{"formula": "InGaTe2", "sg": "I4/mcm", "case": "-0.5% uniaxial strain along [100]", "xc": "r²SCAN", "remark": "doubtful: differences from other cells or methods may come from unequal k-meshes, smearings or other settings", "wavenumber of the lowest-lying optical phonon at the Brillouin zone centre (negative if imaginary) [cm⁻¹]": -36.41}
{"formula": "Ag₂HgSnS₄", "sg": "I4̄2m, #121", "case": "-1% strain applied along the [001] axis", "xc": "PBEsol", "remark": "without LO-TO splitting", "highest phonon wavenumber at q = 0 (without LO–TO splitting) [cm⁻¹]": 326}
{"formula": "BeCdZn4S2TeSe3", "sg": "P1", "xc": "r²SCAN", "hole conductivity effective mass (directional harmonic mean) [m0]": 0.347, "highest Γ-point phonon frequency of the simulation cell [cm⁻¹]": 482.0, "formation energy referenced to the C2 phases of Be₂Zn₄S₂TeSe₃ and Cd₂Zn₄S₂TeSe₃ [meV atom⁻¹]": -7.768}
{"formula": "ordered BaAg₄Zn₀.₅Hg₀.₅", "sg": "P6̄m2, #187", "xc": "PET-MAD-S 1.6 (machine-learned potential)", "polycrystalline shear modulus in the Voigt-Reuss-Hill approximation [GPa]": 19.51, "modulus of elasticity (Hill average) [GPa]": 52.41, "elastic stiffness constant C11 [GPa]": 75.17, "elastic stiffness constant C12 [GPa]": 40.56, "elastic stiffness constant C13 [GPa]": 45.36, "elastic stiffness constant C33 [GPa]": 92.31}
{"formula": "BaSiP₂O₈", "sg": "C2/m, #12", "case": "at 6 GPa", "xc": "r2SCAN+D4", "atomic volume [Å³ per atom]": 11.5}
{"formula": "δ-TaNO", "case": "biaxially strained by -1.5% in the (001) plane", "xc": "r²SCAN", "remark": "doubtful: two programs disagree under PBEsol", "ne − no": -0.048}
{"formula": "Nb₂CrFe", "sg": "Fm3̄m, #225", "xc": "PBEsol", "density of states N(E) averaged over approximately EF ± 0.2 eV [states/eV per atom]": 0.659, "polycrystalline shear modulus in the Voigt-Reuss-Hill approximation [GPa]": 85.54, "modulus of elasticity (Hill average) [GPa]": 228.5, "elastic stiffness constant C11 [GPa]": 422.9, "elastic stiffness constant C12 [GPa]": 135.7, "elastic stiffness constant C44 [GPa]": 59.65}
{"formula": "Ba2Zn", "sg": "C2/m", "xc": "r2SCAN+D3(BJ)", "atomic volume [Å³ per atom]": 42.3}
{"formula": "ZnHg₂TeSSe", "sg": "P2₁, #4", "xc": "PET-MAD-S 1.6 (machine-learned potential)", "bulk modulus B0 [GPa]": 50}
{"formula": "In₆PAs₅", "sg": "C222, #21", "xc": "r2SCAN+D3(BJ)-ATM", "me* [m0]": 0.02}
{"formula": "ordered Cd₀.₂Zn₀.₈S₀.₈Se₀.₂", "sg": "Imm2, #44", "xc": "r²SCAN", "remark": "without LO-TO splitting", "highest phonon wavenumber at q = 0 (without LO–TO splitting) [cm⁻¹]": 325}
{"formula": "HfTa₅C₆", "sg": "P3̄m1, #164", "xc": "optB88-vdW", "density of states N(E) averaged over approximately EF ± 0.4 eV [states/eV per atom]": 0.297}
{"formula": "SnSi7", "sg": "Pmm2", "xc": "LDA", "computed band gap Eg [eV]": 0.17}
{"formula": "Zr₃Ta₂Al", "sg": "Cmmm, #65", "xc": "HSE06", "density of states N(E) averaged over approximately EF ± 0.4 eV [states/eV per atom]": 0.770, "highest Γ-point phonon frequency of the simulation cell [cm⁻¹]": 310.0}
{"formula": "ZnLaPtAu", "sg": "R3m, #160", "case": "in the MgLaPtAu lattice", "xc": "HSE06", "density of states N(E) averaged over approximately EF ± 0.2 eV [states/eV per atom]": 0.382, "mean Fermi speed [10⁵ m/s]": 7.243}
{"formula": "CaYIr₄", "sg": "F4̄3m, #216", "xc": "r²SCAN", "heat of formation [eV/atom]": -0.72}